| Crystal | Space group | System | Theory | Energy relative to the unstrained cell [meV/atom] | Uniaxial stress, positive in tension [GPa] |
|---|---|---|---|---|---|
| Cs4BaBr6 | R-3c | +2.4% uniaxial strain along [11-20] | GGA-PBE | 0.738 | 0.206 |